DFT results

At the DFT-HSE06 level, MnCoC2 (space group Amm2) (pressure: 6 GPa) shows a density of states within about 0.4 eV of the Fermi level of 0.114 states/eV per atom, a shear modulus (Hill average) of 117.8 GPa, a Young's modulus (Hill average) of 312.1 GPa, a Poisson's ratio (Hill average) of 0.324, a longitudinal speed of sound in a polycrystal of 8.171 km/s and a transverse speed of sound in a polycrystal of 4.168 km/s.

According to DFT-PBEsol, MgScTi4Ni6 (space group I4/mmm) (-2.4% strain applied along the [110] axis) has a density of states within about 0.4 eV of the Fermi level of 1.049 states/eV per atom, an energy relative to the unstrained cell of 2.314 meV/atom and a uniaxial stress, positive in tension of -2.184 GPa.

At the PBEsol+SOC level, RhC4N2H4Br2 (space group Cmmm) shows a density of states within about 0.4 eV of the Fermi level of 0.164 states/eV per atom, a largest spin moment on one atom of 0.585 μB and a largest orbital moment on one atom, in size of 0.028 μB.

According to DFT-r2SCAN, Sr2NiTaO6 (space group Fm-3m) (spins ferromagnetic) has a density of states within about 0.4 eV of the Fermi level of 0.147 states/eV per atom, a spin polarisation near the Fermi level of 94.08 % and a largest spin moment on one atom of 1.027 μB.

At the BLYP level, CaLa5S8 (space group I-4) shows a density of states within about 0.4 eV of the Fermi level of 0.595 states/eV per atom.

According to r²SCAN+D3(BJ), Cu2As2SeS (space group Pc) has a density of states within about 0.4 eV of the Fermi level of 0.420 states/eV per atom.

At the DFT-r2SCAN level, CaLaPt2Ni6B2 (space group P6/mmm) shows a density of states within about 0.4 eV of the Fermi level of 0.422 states/eV per atom.

According to DFT-HSE06, Mg3HfTi2Ag6 (space group Cmmm) (on the lattice of Mg3HfTi2Pd6) has a density of states within about 0.4 eV of the Fermi level of 0.431 states/eV per atom, a spin polarisation near the Fermi level of 5.34 % and a largest spin moment on one atom of 1.111 μB.

At the DFT-HSE06 level, U2RuGa8 (space group P4/mmm) (+2.4% strain applied along the [001] axis) (remark: not the ground state) shows a density of states within about 0.4 eV of the Fermi level of 0.317 states/eV per atom, a spin polarisation near the Fermi level of -3.15 % and a largest spin moment on one atom of 2.372 μB.

According to DFT (LDA), Ba2Mg6Si2Ge (space group Amm2) has a density of states within about 0.4 eV of the Fermi level of 0.387 states/eV per atom.

According to DFT-r2SCAN, La2YNi9 (space group R-3m) has a density of states within about 0.4 eV of the Fermi level of 0.928 states/eV per atom.

According to DFT (LDA), HfPt3Se5Te3 (space group P3m1) has a density of states within about 0.4 eV of the Fermi level of 0.326 states/eV per atom.